DFT results

crystal & symmetry & case & functional & remark & electron effective mass m* [m₀] \\
\hline
Ba5MgTe5S & Cm & - & DFT (PBEsol) & doubtful & 0.40 \\
Ruddlesden-Popper Sr2TiO4 & I4/mmm & - & SOGGA11 & doubtful & 0.67 \\
RbYbSe$_{2}$ & P6$_{3}$/mmc & - & HSE06 hybrid DFT & - & 0.49 \\
SrMg$_{2}$Sb$_{2}$O$_{8}$ & R-3 & (0001)-plane biaxial strain: +0.75% & HSE06 hybrid DFT & - & 0.39 \\
KAgHgS2 & C2/m & +3% biaxial strain in the (010) plane, other dimensions held & DFT (PBEsol) & - & 0.16 \\
RbInI$_{4}$O$_{12}$ & C2 & (001)-plane biaxial strain: +0.5% & r2SCAN meta-GGA & - & 1.61 \\
C$_{4}$Br$_{4}$S$_{3}$ & P-1 & at 2 gigapascals & HSE06+D3 & - & 1.30 \\
C$_{7}$H$_{5}$NS$_{5}$ & P-1 & -0.5% uniaxial deformation along [100] & HISS & - & 1.56 \\
LiC2N3 & Cmcm & - & DFT-LDA & doubtful & 1.06 \\
SiH$_{4}$ & C2/c & at 2 gigapascals & r2SCAN-L & - & 0.58 \\
SnTeSe4 & C2/m & - & HSE06+D3(BJ) & - & 0.24 \\
ZrS$_{2}$ & P6$_{3}$mc & (0001)-plane biaxial strain: -0.5% & SCAN+rVV10 & doubtful: the result may have an error that comes from the set-up or the analysis & 0.75 \\
CaBAsO5 & P3121 & - & mTASK & - & 0.70 \\
In$_{3}$Al$_{2}$P$_{3}$As$_{2}$ & R3m & (0001) plane strained biaxially by -3.6%, remaining dimensions unchanged & r2SCAN meta-GGA & - & 0.34 \\
Al$_{2}$TeS$_{4}$ & C2/m & under +3% shear between [010] and [100] & rev-vdW-DF2 & - & 0.38 \\
chalcopyrite MgGeP$_{2}$ & - & (001)-plane biaxial strain: +3% & HSE06 hybrid DFT & - & 0.36 \\
HfPtS$_{4}$ & C2/m & - & r2SCAN+D3(BJ) & - & 0.40 \\
Ga$_{3}$Al$_{2}$P$_{4}$As & R3m & - & MS1 & - & 0.37 \\
WGeO$_{4}$ & Pnna & (001) plane strained biaxially by +2%, remaining dimensions unchanged & DFT (PBEsol) & - & 1.46 \\
SbGaF$_{6}$ & R-3 & - & MN15-L & - & 0.64 \\
Cs$_{2}$CdSnTeSe$_{3}$ & Cmc2$_{1}$ & - & DFT (PBEsol) & doubtful & 0.51 \\
CsCu$_{2}$P & I4$_{1}$/amd & at 0.5 gigapascals & WC & - & 0.37 \\
NiMn$_{2}$TiO$_{6}$ & R3 & - & HSE06 hybrid DFT & doubtful & 4.79 \\
2H-YCuO$_{2}$ & P6$_{3}$/mmc & (0001) plane strained biaxially by -4.5%, remaining dimensions unchanged & DFT (PBEsol) & - & 0.75 \\